Calculated properties

When Ca4Sb2S (I-42d) (+1% biaxial strain in the (001) plane) is calculated with HSE06, the theoretical band gap is 1.8 eV.

When BeMgSi2As4 (I-4, #82) (biaxially strained by -1% in the (001) plane) is calculated with HSE06, the theoretical band gap is 1.8 eV.